DFT results

the reaction AlH2* → AlH* + H* on Al-terminated D023-ZrAl3(110) | rev-vdW-DF2 | dTS(Al-H), breaking bond 3.15 Å | modulus of the imaginary harmonic frequency of the transition structure on a rigid slab 306 cm^-1 | net Bader charge on the adsorbate in the activated complex -0.86 e | ΔZPE‡ (forward) -0.06 eV
the reaction AlH3(N(CH3)3)* → AlH2(N(CH3)3)* + H* on Ir(111) precovered with 1.9 hfac per nm², 1.61 nm² cell, hfac: hexafluoroacetylacetonate | rev-vdW-DF2 | dTS(Al-H), breaking bond 3.04 Å | modulus of the imaginary harmonic frequency of the transition structure on a rigid slab 191 cm^-1 | net Bader charge on the adsorbate in the activated complex 1.66 e | ΔZPE‡ (forward) -0.07 eV
adsorbed AlHI₂ → adsorbed AlI₂ + adsorbed H on η2-CuAl(001) with Al/Cu termination, lattice axes labelled so that b < c < a | rev-vdW-DF2 | dTS(Al-H), breaking bond 2.80 Å | modulus of the imaginary harmonic frequency of the transition structure on a rigid slab 354 cm^-1 | net Bader charge on the adsorbate in the activated complex -0.79 e | ΔZPE‡ (forward) -0.07 eV